InGaS2 (P63mc), +1.5% biaxial strain in the (0001) plane / PBE+D3(BJ) / calculated band gap 0.70 eV
AgTaO3 (Pm-3m), -3% biaxial strain in the (001) plane / LDA / calculated smallest direct gap 1.860 eV
monoclinic selenium disulfide (C2, no. 5), biaxially strained by -2% in the (010) plane / PBE+D3(BJ) (remark: without LO-TO splitting) / top optical phonon 439 cm-1
BaHfAsBi (R3m), on the lattice of BaHfSbBi / SCAN / calculated band gap 0.00 eV
orthorhombic VTiSi2 (Immm, no. 71), uniaxial strain ∥ [001]: +2% / PBEsol / calculated band gap 0.00 eV
rhombohedral Ge2ZrTiO6 (R3m, no. 160), uniaxial strain ∥ [0001]: -2.4% / SevenNet-0 (machine-learned potential) / energy relative to the unstrained cell 2.347 meV/atom / uniaxial stress, positive in tension -2.268 GPa
orthorhombic GeSiO4 (Cmmm, no. 65), biaxially strained by -1% in the (001) plane / rigid-ion Morse (force field) (remark: without LO-TO splitting) / top optical phonon 1021 cm-1
tetragonal Cu2CaO2 (I4_1/amd, no. 141), biaxially strained by -2% in the (001) plane / PBE / energy relative to the unstrained cell 4.342 meV/atom
monoclinic Sc2GeSiO7 (Cm, no. 8) / WC (remark: doubtful: it includes the strain energy of another functional's geometry) / energy of formation -2.91 eV/atom
orthorhombic Ga4P2AsSb (Pmm2, no. 25), biaxially strained by -1% in the (100) plane / PBE (remark: doubtful) / hole mass (harmonic mean over directions) 0.095 m_e
tetragonal PtRu (P4/mmm, no. 123), biaxially strained by +0.8% in the (001) plane / r2SCAN / volume 14.5 Å³/atom
rhombohedral Ta4Li2O11 (R-3c, no. 167) / r2SCAN / density 7.397 g/cm³ / mean distance to the nearest neighbour 1.972 Å / lattice constant a 6.228 Å / lattice constant c 36.64 Å / mean distance from the Li site to its 7 nearest neighbours 2.525 Å
Co4B3 (C2/c) / PBEsol / net moment 0.13 μB/atom
rock-salt GeS (Fm-3m) / WC / energy of formation -0.29 eV/atom; vs observed: GeS (Pnma): formation enthalpy -69 kJ/mol, or -0.358 eV/atom (298 K)
trigonal ZnMgO2 (P-3m1, no. 164), uniaxial strain ∥ [11-20]: -2.4% / r2SCAN / calculated band gap 2.59 eV; vs observed: Mg0.5Zn0.5O (alloy): band gap 4.5 eV (film)
hexagonal ruthenium diselenide (P6_3/mmc, no. 194) / MS2 / density of states within about 0.2 eV of the Fermi level 0.783 states/eV per atom
orthorhombic AlGaPN (Pmm2, no. 25) / LDA (remark: doubtful) / density of states within about 0.2 eV of the Fermi level 0.043 states/eV per atom
Ru2FeV (Fm-3m) / SevenNet-l3i5 (machine-learned potential) / volume 13.5 Å³/atom
trigonal Al2Ga3InP6 (P3m1, no. 156) / SCAN (remark: doubtful: it includes the strain energy of another functional's geometry) / energy of formation -0.52 eV/atom
orthorhombic NaSi2N3 (Cmc2_1, no. 36), uniaxial strain ∥ [010]: -0.8% / PBEsol / energy relative to the unstrained cell 0.635 meV/atom / uniaxial stress, positive in tension -2.281 GPa
rhombohedral BiSbSeTe2 (R3m, no. 160) / LDA / lowest optical phonon at the zone centre (negative if imaginary) 46.43 cm⁻¹
orthorhombic zirconium germanate (Cmmm, no. 65) / r2SCAN / energy of formation -2.66 eV/atom
trigonal PbBeSSe (P3m1, no. 156) / rev-vdW-DF2 / calculated band gap 0.38 eV
monoclinic PdSeS (P2_1/c, no. 14), uniaxial strain ∥ [001]: +0.5% / rVV10 / energy relative to the unstrained cell 0.040 meV/atom / uniaxial stress, positive in tension 0.107 GPa